First-principles data

Calculations on AuNi₂ in P-3m1, No. 164 (at the lattice parameters of Rh₂Au) with PET-OMat-S (machine-learned potential) yield a polycrystalline shear modulus in the Voigt-Reuss-Hill approximation of 25.98 GPa, a Hill Young's modulus EH of 68.60 GPa, an elastic stiffness coefficient c11 of 141.1 GPa, an elastic stiffness coefficient c12 of 78.28 GPa, an elastic stiffness coefficient c13 of 32.95 GPa and an elastic stiffness coefficient c33 of 66.72 GPa.
With MACE-MPA-0 (machine-learned potential), we obtain for Sn₄PtNiFe₂Ta₄ in I-4, No. 82 a polycrystalline shear modulus in the Voigt-Reuss-Hill approximation of 61.57 GPa, a Hill Young's modulus EH of 167.1 GPa, an elastic stiffness coefficient c11 of 284.9 GPa, an elastic stiffness coefficient c12 of 151.3 GPa, an elastic stiffness coefficient c13 of 146.0 GPa and an elastic stiffness coefficient c33 of 298.2 GPa.
Calculations on AgZrHf in P4/nmm, No. 129 with PET-MAD-S 1.6 (machine-learned potential) yield a polycrystalline shear modulus in the Voigt-Reuss-Hill approximation of 44.30 GPa, a Hill Young's modulus EH of 115.9 GPa, an elastic stiffness coefficient c11 of 143.6 GPa, an elastic stiffness coefficient c12 of 61.94 GPa, an elastic stiffness coefficient c13 of 91.50 GPa and an elastic stiffness coefficient c33 of 135.8 GPa.
Calculations on ZnAu₂SiS₂Te₂ in C2, No. 5 with PET-MAD-S 1.6 (machine-learned potential) yield a polycrystalline shear modulus in the Voigt-Reuss-Hill approximation of 17.22 GPa, a Hill Young's modulus EH of 45.09 GPa, an isotropic Poisson ratio (VRH) of 0.309, an aggregate compressional wave velocity VP of 3.031 km s⁻¹, a transverse acoustic velocity vT in polycrystalline form of 1.592 km s⁻¹ and a Debye temperature derived from elastic moduli of 182.2 K.
Calculations on SnZrBr6 in C2/m with PET-OMat-S+D3(BJ) (machine-learned potential) yield a polycrystalline shear modulus in the Voigt-Reuss-Hill approximation of 8.87 GPa, a Hill Young's modulus EH of 22.69 GPa and an isotropic Poisson ratio (VRH) of 0.280.
With PET-OMat-S (machine-learned potential), we obtain for AlInPSb in P3m1, No. 156 a polycrystalline shear modulus in the Voigt-Reuss-Hill approximation of 21.40 GPa, a Hill Young's modulus EH of 55.96 GPa, an elastic stiffness coefficient c11 of 71.76 GPa, an elastic stiffness coefficient c12 of 32.12 GPa, an elastic stiffness coefficient c13 of 32.84 GPa and an elastic stiffness coefficient c33 of 102.7 GPa.
With PET-OMat-S (machine-learned potential), we obtain for HfNbCoSi2 in C2/m a polycrystalline shear modulus in the Voigt-Reuss-Hill approximation of 95.41 GPa, a Hill Young's modulus EH of 243.5 GPa, an isotropic Poisson ratio (VRH) of 0.276, an aggregate compressional wave velocity VP of 5.990 km s⁻¹, a transverse acoustic velocity vT in polycrystalline form of 3.333 km s⁻¹ and a Debye temperature derived from elastic moduli of 448.6 K.
With PET-OMat-S (machine-learned potential), we obtain for Pd₈Ru in I4/mmm, No. 139 a polycrystalline shear modulus in the Voigt-Reuss-Hill approximation of 53.95 GPa, a Hill Young's modulus EH of 144.6 GPa, an elastic stiffness coefficient c11 of 246.6 GPa, an elastic stiffness coefficient c12 of 84.18 GPa, an elastic stiffness coefficient c13 of 126.8 GPa and an elastic stiffness coefficient c33 of 186.9 GPa.